- MnBi$_2$Te$_4$, 2D sheet, +1.5% in-plane biaxial strain: DFT-PBEsol mean nearest-neighbour (NN) spacing 2.971 Å, geometric thickness (center to center of the outermost atoms) 10.60 Å, minimum first-shell distance around Te 2.898 Å, d$_{max}$ from Te to its first coordination shell 3.026 Å
- Ge$_2$SiN$_4$ (space group P2$_1$/m), (001) in-plane biaxial strain of -0.75%: DFT-PBEsol unit cell dimension a 7.819 Å, b 2.999 Å, c lattice constant 7.930 Å, mass density 4.694 g/cm^3, mean nearest-neighbour (NN) spacing 1.773 Å, minimum first-shell distance around N 1.730 Å
- AlGa$_3$Bi$_4$ (space group P-43m): DFT-PBE (remark: doubtful) D(E) averaged from about 0.2 eV below to about 0.2 eV above E$_F$ 0.065 states/eV per atom
- MgZnO$_2$ (space group Cm): DFT-PBE ΔE$_f$ -2.0 eV per atom
- Al$_3$PAsSb (space group P3m1), uniaxial strain ∥ [11-20]: +2%: PET-OMAD-S+D3(BJ) (machine-learned potential) elastic strain energy 2.339 meV/atom, applied uniaxial stress (σ > 0 for tension) 1.597 GPa
- Ga2InP3 (space group P3m1), -1.5% biaxial strain in the (0001) plane: GFN1-xTB (tight binding) elastic strain energy 4.826 meV/atom, mean in-plane stress σ$_∥$ (positive = tensile) -2.260 GPa
- FePtPdNi (space group Pmm2): revPBE (remark: doubtful: it includes the strain energy of another functional's geometry) ΔE$_f$ -0.1 eV per atom
- Li2Cu2NCl (space group Immm): DFT-PBE m$_h$* (harmonic average over directions) 1.477 m_e